DFT results

r2SCAN+rVV10 run on ZnSc2S4 [Fd-3m], (100) surface (remark: may be polar) finished: specific surface energy = 0.95 J/m^2
the study of doping limits (r2SCAN+rVV10, against HSE06's band edges) run on RbBiTe2 (rubidium bismuth telluride) [R-3m] finished: CBM energy minus n-type Fermi-level pinning energy = -0.09 eV, VBM-referenced Fermi energy at the hole-doping limit = 0.36 eV, higher of the two doping limits, each measured into the gap from its band edge = 0.36 eV
G0W0 with spin-orbit coupling run on GaAlN2 [P3m1] finished: calculated Eg = 4.74 eV
r²SCAN run on Ca2Pd3Cu intermetallic [R-3m], (20-25) surface finished: specific surface energy = 1.15 J/m^2
r²SCAN run on La3Mg4In4 [Immm] finished: calculated Eg = 0.00 eV
r²SCAN run on Li2TeS3 (100) surface [P21/c] finished: ionisation energy = 5.69 eV
r²SCAN run on UCoAs2 (uranium cobalt arsenide) [P4/nmm], (100) surface (remark: perhaps lowered by a distortion) finished: specific surface energy = 1.33 J/m^2
r2SCAN+rVV10 run on SrPb2Bi intermetallic [P4/mmm] finished: average vacancy-set energy = 0.61 eV